Simulation summary

compound & system & functional & remark & ⁶⁷Zn quadrupole coupling C_Q (eQV_zz/h) [MHz] \\
\hline
amorphous InGaZnO4 & Zn atom (bonded to 4 O; to 5 O without the defect; 2.44 Å from the defect) at an O vacancy holding one H (charge +1; as H on metal; the missing O was bonded to 1 In, 1 Ga and 2 Zn; nearest metals Ga at 1.9 Å, Zn at 2.3 Å, Zn at 2.4 Å, In at 2.5 Å and Zn at 3.2 Å) & HSE06 on r2SCAN geometries & such values missed their lab check; a learned potential made the glass & -32.2 \\